At the DFT (r2SCAN) level, an O atom (bonded to 1 In, 1 Ga and 1 Zn; 3.01 Å from the defect) at interstitial H (charge -1; as H on metal; nearest metals Ga at 1.7 Å, Zn at 1.7 Å, Zn at 2.8 Å, Ga at 3.1 Å and Zn at 3.2 Å) in InGaZnO4 in the amorphous phase (remark: such values missed their lab check; a learned potential made the glass; usually not the lowest form at this charge) shows a C_Q (e²qQ/h) of ¹⁷O of 4.99 MHz and an EFG asymmetry parameter η of 0.55.
At the HSE06 on r²SCAN geometries level, an O atom (bonded to 1 In and 2 Ga at 1.80 to 2.24 Å) in amorphous In-Ga-O with In:Ga = 1:1 (sample 3, generated by quenching, no defect introduced) (remark: such values missed their lab check; a learned potential made the glass; the sign means little, as η is near 1) shows a C_Q (e²qQ/h) of ¹⁷O of 4.61 MHz.
According to DFT (r2SCAN), an O atom (bonded to 2 In and 2 Zn; 2.74 Å from the defect) at interstitial H (charge -1; as a hydroxyl; nearest metals Zn at 2.3 Å, Zn at 2.4 Å, In at 2.7 Å, In at 2.7 Å and In at 3.1 Å) in amorphous phase of In-Ga-Zn-O with 5:1:6 cation stoichiometry (remark: such values missed their lab check; a learned potential made the glass; metals trap two of the electrons, and in HSE06 such forms are almost never as stable as charge +1; includes a lasting rearrangement of the glass) has a C_Q (e²qQ/h) of ¹⁷O of -2.20 MHz and an EFG asymmetry parameter η of 0.44.
According to DFT (r2SCAN), an O atom (bonded to 2 Ga; 3.40 Å from the defect) at interstitial H (charge -1; as a hydroxyl; nearest metals Ga at 2.3 Å, Zn at 2.3 Å, In at 2.6 Å, Ga at 2.8 Å and Ga at 3.0 Å) in amorphous phase of In-Ga-Zn-O with 1:2:1 cation stoichiometry (remark: such values missed their lab check; a learned potential made the glass; it may ionize in a larger cell; metals trap two of the electrons, and in HSE06 such forms are almost never as stable as charge +1) has a C_Q (e²qQ/h) of ¹⁷O of -5.58 MHz and an EFG asymmetry parameter η of 0.74.
At the DFT (r2SCAN) level, an O atom (bonded to 2 In and 2 Zn at 1.94 to 2.40 Å) in amorphous In-Zn-O with In:Zn = 1:3 (sample 2, generated by quenching, no defect introduced) (remark: such values missed their lab check; a learned potential made the glass; the sign means little, as η is near 1) shows a C_Q (e²qQ/h) of ¹⁷O of -1.41 MHz and an EFG asymmetry parameter η of 0.94.
At the HSE06 on r²SCAN geometries level, an O atom (bonded to 1 In, 1 Ga and 1 Zn; 3.70 Å from the defect) at an O vacancy holding one H (charge +1; as H on metal; the missing O was bonded to 3 In; nearest metals In at 2.1 Å, In at 2.2 Å, In at 2.6 Å, Zn at 3.3 Å and Zn at 3.5 Å) in amorphous phase of In-Ga-Zn-O with 3:1:2 cation stoichiometry (remark: such values missed their lab check; a learned potential made the glass) shows a C_Q (e²qQ/h) of ¹⁷O of 3.95 MHz.
According to DFT (r2SCAN), an O atom (bonded to 2 Ga and 1 Zn; 3.27 Å from the defect) at an O vacancy holding one H (charge +1; as H on metal; the missing O was bonded to 2 In, 1 Ga and 1 Zn; nearest metals In at 2.1 Å, Zn at 2.2 Å, In at 2.2 Å, Ga at 2.4 Å and In at 3.6 Å) in amorphous phase of In-Ga-Zn-O with 10:1:1 cation stoichiometry (remark: such values missed their lab check; a learned potential made the glass) has a C_Q (e²qQ/h) of ¹⁷O of 4.38 MHz and an EFG asymmetry parameter η of 0.26.
At the HSE06 on r²SCAN geometries level, an O atom (bonded to 2 In and 2 Zn at 1.98 to 2.25 Å) in amorphous phase of In-Ga-Zn-O with 4:2:3 cation stoichiometry (sample 6, generated by quenching, no defect introduced) (remark: such values missed their lab check; a learned potential made the glass) shows a C_Q (e²qQ/h) of ¹⁷O of 2.66 MHz.
At the HSE06 on r²SCAN geometries level, an O atom (bonded to 3 In and 1 Zn; 3.05 Å from the defect) at an O vacancy holding one H (charge -1; as H on metal; the missing O was bonded to 2 In, 1 Ga and 1 Zn; nearest metals Zn at 1.9 Å, In at 2.0 Å, In at 2.5 Å, Ga at 2.6 Å and Zn at 3.2 Å) in amorphous phase of In-Ga-Zn-O with 2:1:2 cation stoichiometry (remark: such values missed their lab check; a learned potential made the glass; metals trap two of the electrons, and in HSE06 such forms are almost never as stable as charge +1) shows a C_Q (e²qQ/h) of ¹⁷O of 2.35 MHz.
At the DFT (r2SCAN) level, an O atom (bonded to 1 In and 2 Ga; 2.98 Å from the defect) at interstitial H (charge +1; as a hydroxyl; nearest metals Zn at 2.5 Å, In at 2.5 Å, Ga at 2.5 Å, Zn at 2.6 Å and In at 2.7 Å) in amorphous phase of In-Ga-Zn-O with 1:3:2 cation stoichiometry (remark: such values missed their lab check; a learned potential made the glass) shows a C_Q (e²qQ/h) of ¹⁷O of 5.41 MHz and an EFG asymmetry parameter η of 0.17.
At the HSE06 on r²SCAN geometries level, an O atom (bonded to 2 In and 2 Zn; 3.31 Å from the defect) at an O vacancy holding two H (charge 0; as two H on metals; the missing O was bonded to 2 In and 1 Zn; nearest metals In at 2.1 Å, In at 2.1 Å, Zn at 2.2 Å, In at 3.2 Å and Zn at 3.2 Å) in amorphous phase of In-Ga-Zn-O with 5:1:3 cation stoichiometry (remark: such values missed their lab check; a learned potential made the glass; the sign means little, as η is near 1) shows a C_Q (e²qQ/h) of ¹⁷O of 2.34 MHz.
At the HSE06 on r²SCAN geometries level, an O atom (of a hydroxyl; neighbours Zn at 2.00 Å (which has 3 O), Zn at 2.01 Å (4 O), Zn at 2.02 Å (4 O); H at 1.021 Å; 1.02 Å from the defect) at interstitial H (charge -1; as a hydroxyl; nearest metals Zn at 2.4 Å, Zn at 2.5 Å, Zn at 2.5 Å, Zn at 2.6 Å and Zn at 2.7 Å) in amorphous In-Zn-O with In:Zn = 1:5 (remark: such values missed their lab check; a learned potential made the glass; metals trap two of the electrons, and in HSE06 such forms are almost never as stable as charge +1; includes a lasting rearrangement of the glass; the sign means little, as η is near 1) shows a C_Q (e²qQ/h) of ¹⁷O of 3.39 MHz and an EFG asymmetry parameter η of 0.70.
At the r²SCAN with semicore states level, an O atom (bonded to 3 In at 2.09 to 2.21 Å) in amorphous In-Ga oxide (In:Ga = 3:1) (defect-free, quenched sample 3) (remark: such values missed their lab check; a learned potential made the glass) shows a C_Q (e²qQ/h) of ¹⁷O of 4.82 MHz.
At the DFT (r2SCAN) level, an O atom (bonded to 2 In and 2 Ga at 1.93 to 2.30 Å) in amorphous phase of In-Ga-Zn-O with 3:1:1 cation stoichiometry (sample 3, generated by quenching, no defect introduced) (remark: such values missed their lab check; a learned potential made the glass) shows a C_Q (e²qQ/h) of ¹⁷O of -2.13 MHz and an EFG asymmetry parameter η of 0.34.
At the DFT (r2SCAN) level, an O atom (bonded to 1 Ga and 2 Zn; 3.30 Å from the defect) at an O vacancy (charge 0; the missing O was bonded to 2 In and 2 Zn; nearest metals In at 1.8 Å, In at 2.2 Å, Zn at 2.4 Å, Zn at 3.0 Å and Zn at 3.4 Å) in amorphous phase of In-Ga-Zn-O with 1:1:4 cation stoichiometry (remark: such values missed their lab check; a learned potential made the glass; it may ionize in a larger cell) shows a C_Q (e²qQ/h) of ¹⁷O of 2.88 MHz and an EFG asymmetry parameter η of 0.83.
At the HSE06 on r²SCAN geometries level, an O atom (bonded to 3 In and 1 Ga at 1.85 to 2.33 Å) in amorphous In-Ga-Zn oxide (In:Ga:Zn = 2:1:1) (defect-free, quenched sample 5) (remark: such values missed their lab check; a learned potential made the glass) shows a C_Q (e²qQ/h) of ¹⁷O of -3.54 MHz.